Computed values

crystal & case & method & shortest bond length between an Ti atom of the adsorbate and an Co atom of the surface [Å] & shortest bond length between an F atom of the adsorbate and an Co atom of the surface [Å] & largest Ti-F bond length change upon adsorption [Å] \\
\hline
TiF4 adsorbed on the bare (0001) facet of Co & molecularly adsorbed at 1.19 per nm² & r²SCAN+rVV10 & 2.39 & 2.05 & 0.169 \\